{"compound": "amorphous InGaZnO4", "system": "12 O atoms (those within 4 Å of the defect) at interstitial H (charge -1; as H on metal; nearest metals Ga at 1.8 Å, In at 1.9 Å, Ga at 2.7 Å, Zn at 3.0 Å and In at 3.1 Å)", "method": "r2SCAN", "remark": "not checked against measurements; a learned potential made the glass; usually not the lowest form at this charge; without the cell's charged background, about 0.2 eV higher per unit of positive charge", "average initial-state O 1s core-level binding energy shift relative to the same atoms in the defect-free structure [eV]": -0.17}